First-principles data

At the r2SCAN meta-GGA level, a Zn atom (neighbours O at 1.91, 1.99 and 2.03 Å; H at 1.70 Å; nearest metal Zn at 2.87 Å; 1.7 Å from the defect) at an O vacancy holding one H (charge -1; as H on metal; the missing O was bonded to 1 In, 1 Ga and 2 Zn; nearest metals Ga at 1.7 Å, Zn at 1.9 Å, In at 2.1 Å, Zn at 2.2 Å and Zn at 3.4 Å) in amorphous InGaZnO4 quenched at 270 K/ps (remark: such values missed their lab check; a learned potential made the glass; metals trap two of the electrons, and in HSE06 such forms are almost never as stable as charge +1) shows a zinc-67 quadrupolar coupling C_Q of 20.4 MHz and a quadrupolar asymmetry of 0.54.

At the LAK on r2SCAN geometries level, a Zn atom (bonded to 4 O; 2.92 Å from the defect) at an O vacancy holding one H (charge -1; as H on metal; the missing O was bonded to 4 Zn; nearest metals Zn at 1.7 Å, Zn at 1.7 Å, Zn at 1.9 Å, Zn at 2.3 Å and Zn at 3.2 Å) in a-InZnO (In:Zn = 1:2) (remark: such values missed their lab check; a learned potential made the glass; it may ionize in a larger cell; metals trap two of the electrons, and in HSE06 such forms are almost never as stable as charge +1) shows a zinc-67 quadrupolar coupling C_Q of 30.4 MHz.